Simulation summary

formula, space group, theory, remark, formation energy per atom [eV/atom]
LiCaAs, "P4/nmm, tetragonal", MACE-MPA-0+D3(BJ) (machine-learned potential), -, -1.1
Y2Au2Pb, P42/mnm, PET-OMat-S (machine-learned potential), -, -0.8
stannite CuZn2InS4, "I-42m, tetragonal", HSE06, doubtful: it includes the strain energy of another functional's geometry, -0.8
ordered WSe1.5Te0.5, "P2/m, monoclinic", r2SCAN+D3(BJ)-ATM, -, -0.5